Task: estimate the rev-vdW-DF2 result for CHCHCHCHC adsorbed on the Si-terminated TiSi(210) surface (b < c < a) (remark: this method missed its lab check).
Answer: formation energy (against CH4(g) and H2(g)) 5.13 eV

Q: What does RPBE//rev-vdW-DF2 give for cyclo[CCHCHCHCH] adsorbed on Al-terminated Al3Ta(110) (remark: the same calculation in rev-vdW-DF2 missed its lab check)?
A: The formation energy (against CH4(g) and H2(g)) is 6.94 eV.

Q: What does DFT-r2SCAN give for an O vacancy near the interface of amorphous Al2O3 on amorphous SiO2 (4.1 Å into the amorphous Al2O3 from interface 2, at a site bonded to 3 Al, Fermi level at the VBM of amorphous Al2O3, against O2 molecules) (remark: one site in one model; includes a wider rearrangement of the stack; not converged with the cell's size; an unsure charge correction; a lower structure may be missing; not checked against measurements)?
A: The formation energy (charge +2) is -0.33 eV.

Q: What does optB88-vdW//rev-vdW-DF2 give for CH2CHC adsorbed on N-terminated ε-TaN(10-11) (remark: the same calculation in rev-vdW-DF2 missed its lab check)?
A: The formation energy (against CH4(g) and H2(g)) is 1.99 eV.

Task: estimate the DFT-HSE06 result for O at an interstitial site in amorphous In-Ga oxide (In:Ga = 1:2 at. ratio) (at a site where it rests at charge 0 as a peroxide ion, with O bonded to Ga at 1.95 Å, In at 2.31 Å, In at 2.54 Å, and O bonded to In at 2.19 Å, In at 2.22 Å, In at 2.49 Å, Fermi level at the conduction band minimum, against ½O2) (remark: a learned potential made the glass; not checked against measurements, and a related check on crystals missed; one site in one model).
Answer: formation energy (charge 0) 1.08 eV and formation energy (charge -2) -1.74 eV

Task: estimate the r²SCAN+rVV10//rev-vdW-DF2 result for CH2/C49-TiSi2(021) (Si-terminated, a < c < b) (remark: the same calculation in rev-vdW-DF2 missed its lab check).
Answer: formation energy (against CH4(g) and H2(g)) 0.61 eV

Q: What does r²SCAN+rVV10//rev-vdW-DF2 give for cyclo[CH(O)CHCHCHCHCH](ads) on Rh(211) (remark: the same calculation in rev-vdW-DF2 missed its lab check; the slab's lower magnetic state isn't used)?
A: The formation energy (against H2O(g), CH4(g) and H2(g)) is 5.62 eV.

Q: What does DFT-HSE06 give for a substitutional nitrogen impurity (N_O) in amorphous In-Ga-Zn-O of composition In:Ga:Zn = 3:1:1 (site-averaged, Fermi level at the conduction band minimum (n-type limit), ½N2 and ½O2 references) (remark: a learned potential made the glass; not checked against measurements, and a related check on crystals missed; a single hole may be bound too weakly)?
A: The formation energy (charge 0) is 4.65 eV.

Q: What does optB88-vdW//rev-vdW-DF2 give for Ir(CH2CHCH2)(CH2CCH2)* on Ir(211) (remark: the same calculation in rev-vdW-DF2 missed its lab check)?
A: The formation energy (against Ir(s), CH4(g) and H2(g)) is 3.49 eV.

Q: What does DFT-HSE06 give for vacant O site in amorphous In–Ga–Zn oxide (In:Ga:Zn = 5:1:6) (mean of 9 O sites, each with 2 In + 2 Zn nearest neighbours, E_F = CBM, against ½O2) (remark: a learned potential made the glass; not checked against measurements)?
A: The formation energy (charge +2) is 2.56 eV.

Task: estimate the HISS result for interstitial O in amorphous In-Ga oxide (In:Ga = 2:1) (at a site where it rests at charge 0 as a peroxide ion, with O bonded to Ga at 1.90 Å, In at 2.28 Å, and O bonded to Ga at 1.89 Å, In at 2.48 Å, Fermi level at the conduction band minimum, against ½O2) (remark: a learned potential made the glass; not checked against measurements, and a related check on crystals missed; one site in one model).
Answer: formation energy (charge 0) 0.57 eV and formation energy (charge -2) -1.50 eV

Q: What does HSE06 (relaxed in HSE06) give for molecular N2 at an interstitial site in a-Ga-Zn-O (Ga:Zn atomic ratio 2:1) (at a site beside a void where it rests at charge 0 as an N2 molecule, with N bonded to Zn at 2.32 Å, and N bonded to Zn at 2.35 Å, Zn at 2.45 Å, Fermi level at the conduction band minimum, against N2 gas) (remark: a learned potential made the glass; not checked against measurements; without dispersion; one site in one model; includes a lasting rearrangement of the glass)?
A: The formation energy (charge 0) is 1.29 eV.